Q: What does r2SCAN give for a neutral sulfur vacancy (site 1 of 4) in trigonal Hf3Zr2S8Te2 in P-3m1 (simulation box of 45 atoms)?
A: The average DOS within approximately ±0.4 eV of the Fermi level is 0.298 states/eV per atom.

Q: What does PBEsol give for tetragonal Al2Te2Se in I4_1md (remark: doubtful)?
A: The CBM effective mass is 0.42 m0.

Q: What does r2SCAN give for vanadium incorporated on the titanium sublattice in tetragonal BaTiN2 in P4/nmm (substitution level 1/8)?
A: The a-axis lattice constant is 3.980 angstrom, the c-axis lattice parameter is 8.012 angstrom, the mean shortest interatomic distance from the doping site is 1.711 angstrom and the relative variation of the volume per atom is -0.609 %.

Q: What does PET-MAD-S 1.6 (machine-learned potential) give for a neutral gallium interstitial in tetragonal La2Cu4Zn3Ga in P-4m2 (relative to the pure elements, supercell of 30 atoms)?
A: The energy of formation is 0.67 eV.

Q: What does HISS give for a (100) film of SrCu2As2 (about 11 Å thick (on the ordered crystal's own axes), with Ni for the outermost Cu)?
A: The average DOS within approximately ±0.2 eV of the Fermi level is 0.350 states/eV per atom.

Task: estimate the r2SCAN+D3(BJ) result for a two-dimensional crystal of rhombohedral NbSeTe in R3m (number of layers: 3).
Answer: average distance from each atom to its closest neighbor 2.664 angstrom, separation of the outermost nuclei along the surface normal 16.76 angstrom and avg. interlayer spacing 6.644 angstrom

Task: estimate the PET-OMat-S (machine-learned potential) result for rhombohedral TlAsTe2(11-20) in R3m (d_slab = 4.2 Å).
Answer: surface formation energy 0.11 J m-2

Q: What does PBEsol give for neutral antisite tungsten on the rhodium sublattice (site 2 of 3) in monoclinic WRh3 in C2/m (simulation box of 32 atoms)?
A: The average DOS within approximately ±0.4 eV of the Fermi level is 0.745 states/eV per atom.

Q: What does PBEsol give for a neutral C vacancy (2-fold site) in PbC4O4 in I41/amd (36-atom cell)?
A: The total magnetization of the cell is 2 μ_B and the largest single-site spin moment (m_max) is 0.599 μ_B.

Q: What does AM05 give for a neutral nickel vacancy in cubic LiZrNiIn in F-43m (simulation box of 32 atoms)?
A: The computed largest energy gap near the Fermi level is 0.351 eV and the computed E_LUMO − E_HOMO is 0.351 eV.

Task: estimate the HISS result for a (100) surface slab of Mg2LaZn2 (~9 Å thick, indexed on the ordered crystal's axes, outermost La replaced by Y).
Answer: average DOS within approximately ±0.2 eV of the Fermi level 0.538 states/eV per atom

Q: What does HSE06 give for a (100) surface slab of MgY2S3 (roughly 8 Å in thickness, a {110} face of the cubic parent, outermost yttrium substituted with lanthanum)?
A: The computed band-gap energy is 0.00 eV.

Task: estimate the TM result for a sheet of Mg2Ga2S2Se3 in P-3m1 (2 layers).
Answer: CBM depth below vacuum 3.86 eV

Q: What does HSE06 give for Fe2Pt2Pd5 in C2/m?
A: The average DOS within approximately ±0.2 eV of the Fermi level is 0.398 states/eV per atom, the electron spin polarization in an energy window around EF is -45.39 % and the largest single-site spin moment (m_max) is 3.721 μ_B.

Task: estimate the PBEsol result for hexagonal ordered In1.5Al0.5O3(11-20) in P-6m2 (d_slab = 3.4 Å).
Answer: VBM depth below vacuum 6.64 eV

Task: estimate the r2SCAN result for neutral antisite nitrogen on the carbon sublattice in rhombohedral Zr4CuC2N in R-3m (simulation box of 32 atoms) (remark: doubtful: the cells may differ in a second way, such as a distortion that only some of them made, so their differences needn't come from the stated change).
Answer: average DOS within approximately ±0.4 eV of the Fermi level 0.439 states/eV per atom